DFT results

r²SCAN+rVV10 run on clean Si(001)-(2×1) surface with rebonded SB step edges, reaction SiCl2(g) → SiCl2* (addition to dangling bonds; the Si atom bridges the two sites) at the two atoms of the upper terrace's last dimer (bare Si and bare Si), 4.73 nm² cell (remark: the steps were kept buckled, though a level form with spins is lower in some methods) finished: length of the new Si-Si bond in the product (shorter of two) = 2.32 Å, length of the new Si-Si bond in the product (longer of two) = 2.32 Å